First-principles data

amorphous indium gallium zinc oxide with an atomic ratio of In:Ga:Zn = 2:1:1, O atom (neighbours In at 2.10 Å (which has 5 O), In at 2.12 Å (5 O), In at 2.25 Å (6 O), In at 2.41 Å (6 O)), quenched structure 5, no defects, broadening of 1 eV, energy axis shifted so the ZnO peak matches experiment | r²SCAN with a full core hole (remark: such values missed their lab check; a learned potential made the glass) | leading-edge position of the O K-edge XAS at σ_abs = 0.25 Mb 531.75 eV | intensity-weighted mean energy of the O K-edge absorption (528–548 eV) 537.91 eV | 1st peak energy in O K-XANES (of 2 peaks) 533.7 eV | position of the 2nd of 2 oxygen K-edge absorption peaks 538.5 eV
zinc-blende InP (F-43m), vacancy of P next to interstitial H, charge 0, C2v symmetry, local vibrational mode: the 2nd highest of 3, a bend or wag of H across its bonds to In and In | r2SCAN meta-GGA (remark: the cell may be too small; may depend on the cell's size and k-points) | change in harmonic wavenumber upon deuteration at the defect's H site -192.9 cm-1 | harmonic isotopic frequency ratio ω_H/ω_D (D substituted for the H atom of the defect) 1.406
single H₂O (molecular or dissociated into 2 OH) in a-InZnO (In:Zn = 1:3), mean over sites beside voids | r2SCAN meta-GGA (remark: a learned potential made the glass; not checked against measurements, and a related check on crystals missed; the sites that gave a value needn't be typical) | energy of the hydroxyl pair with respect to the undissociated molecule -0.52 eV
an O vacancy near the interface of amorphous La2O3 on amorphous HfO2, 5.7 Å into the amorphous La2O3 from interface 1, at a site bonded to 4 La, Fermi level at the VBM of amorphous La2O3, against O2 molecules | r2SCAN meta-GGA (remark: one site in one model; a lower electronic state wasn't relaxed; not checked against measurements) | ΔE_f, charge state 0 6.45 eV